WV3 in Fm-3m, #225 was studied in r2SCAN meta-GGA, where its maximum local magnetic moment equals 0.96 μ_B, its μ_0M equals 0.00 T, its Fermi-level spin polarization magnitude equals 0.00 % and its energy advantage of parallel spin alignment over the best alternative arrangement equals -15 meV per magnetic atom.